formula  symmetry  method  result
CoLa$_{3}$Sr  #65  r2SCAN  colour CIELAB (L*) 80; colour CIELAB (a*) -3; colour CIELAB (b*) 0.00; colour CIELAB (C*) 3
C$_{16}$H$_{14}$Br$_{2}$CuN$_{2}$O$_{4}$  #15  r2SCAN+rVV10  electron density of states mass 12 m_e; effective density of conduction states at 300 K 1.1e+21 per cm³; distance to the next conduction band of its spin 0.00 eV; distance to the conduction bottom of the other spin 0.87 eV; hole mass 3.2 m_e; hole density of states mass 3.5 m_e